Formula & Symmetry & Method & Result & experiment \\
\hline
Y$_3$CuSnS$_7$ & P6$_3$, hexagonal & DFT-r2SCAN & modulus of rigidity (G) 30.6 GPa; Young modulus 79.2 GPa; Poisson's coefficient ν 0.29; calculated density 4.35 g/cm^3; bulk modulus B 63.2 GPa; universal anisotropy index A^U 0.29 & density = 4.468 g/cm³ (hexagonal, X-ray density) \\
C$_6$H$_{20}$Br$_2$N$_2$O$_2$ & P-1, triclinic & r2SCAN with spin–orbit coupling & spin-orbit-induced spin splitting in the valence band 0.00 meV; spin-splitting parameter α of the valence band 0.00 eV Å; spin-orbit-induced spin splitting in the conduction band 0.00 meV; linear spin-splitting coefficient of the conduction band 0.00 eV Å & - \\
Ca$_2$CoRhO$_6$ & P-1, triclinic & DFT-HSE06 & largest absolute integrated magnetization in any Co atomic sphere 3.02 Bohr magnetons; largest absolute integrated magnetization in any Rh atomic sphere 1.02 Bohr magnetons; largest absolute integrated magnetization in any O atomic sphere 0.25 Bohr magnetons & - \\
MnPt6Cu & Fm-3m & DFT-r2SCAN & logarithmic derivative of the magnetic moment with respect to volume 0.42; bulk modulus B 233 GPa & - \\
C6H14CuN2O6 & P21 & r2SCAN+rVV10 & elastic modulus c$_{11}$ 39.2 GPa; elastic modulus c$_{12}$ 11.5 GPa; elastic modulus c$_{13}$ 14.3 GPa; elastic modulus c$_{22}$ 54.3 GPa; elastic modulus c$_{23}$ 14.1 GPa; elastic modulus c$_{33}$ 27.1 GPa & - \\
BiBO3 & P2/c & DFT-r2SCAN & mean atoms-in-molecules (AIM) charge on Bi 2.07 e; mean atoms-in-molecules (AIM) charge on B 2.41 e; mean atoms-in-molecules (AIM) charge on O -1.49 e & - \\
Sr$_2$YIn$_3$ & Cmmm, orthorhombic & DFT-r2SCAN & ħω_p (intraband, unscreened) 3.65 eV; lowest bare plasma energy over all polarisations 3.43 eV; ħω of the lowest plasmon 10.97 eV; localized surface plasmon resonance quality factor −ε$_1$/ε$_2$ at 633 nm 0.27; solar absorptance of an opaque sample 38 %; daylight transmission at 10 nm thickness 24 % & - \\
Gd$_2$Mn$_3$Sb$_4$S$_{12}$ & P-1, triclinic & DFT-r2SCAN & Gd 5d orbital occupancy per atom 1.8; Gd 4f orbital occupancy per atom 7.1; Gd 4f-band center vs. VBM (occupied states) -5.26 eV; Mn 3d orbital occupancy per atom 5.3; Mn 3d-band center vs. VBM (occupied states) -2.85 eV; Sb 5s orbital occupancy per atom 1.9 & - \\